First-principles data

Within r2SCAN+rVV10, the (010) facet of orthorhombic trifluoroiodomethane (CIF3) (space group Cmce, #64) is found to have a surface energy γ of 0.10 J/m2.